| Crystal | Symmetry | Theory | Result |
|---|---|---|---|
| Cr2RhWO8 | Cmmm | r2SCAN+U | electron mass parallel to the a-axis 1.4 mₑ; electron m* (∥ c) 6.5 mₑ; electron effective mass along b 27 mₑ |
| Y6Ge3TeSe2 | C2/m | r2SCAN+rVV10 | free-carrier plasma energy without interband screening 1.94 eV; lowest of the three principal unscreened plasma energies 1.77 eV; lowest plasmon energy ħω_pl 15.53 eV; solar-weighted absorptance of an optically thick sample 61 %; luminous transmittance of a 10 nm thick film 42 %; spectral width of the hyperbolic regime 0.00 eV |
| BaSr2Mg2In2 | R-3m | r²SCAN | Im ε_inter at ħω = 3 eV 11; Im ε_inter at ħω = 5 eV 2.9 |
| Pd8Cu2In | C2/m, no. 12 | r²SCAN | real permittivity ε′ at 633 nm -9.9; dielectric loss factor ε″ at 633 nm wavelength 19 |
| Ba2AuZnSn2 | P-6m2, no. 187 | r²SCAN | absolute value of eQV_zz/h at the zinc nucleus 25.8 MHz; highest-frequency Zn NQR line 7.73 MHz |
| La6PtAs2 | P-62m, no. 189 | r2SCAN+rVV10 | occupation n_4s per As atom 1.5; As 4s-band center vs. EF (occupied states) -10.52 eV; occupation n_4p per As atom 3.7; As 4p-band center vs. EF (occupied states) -2.67 eV |
| C9H7N3 | P-1, no. 2 | r2SCAN+rVV10 | electron effective mass at 7° from the c axis 1.0 mₑ; electron effective mass me* at 14° from a 3.8 mₑ; electron effective mass at 16° from the normal to the ac plane 5.3 mₑ |
| BaPt | Cmcm | r²SCAN | stiffness coefficient c44 22.2 GPa; stiffness coefficient c55 20.4 GPa; stiffness coefficient c66 17.8 GPa |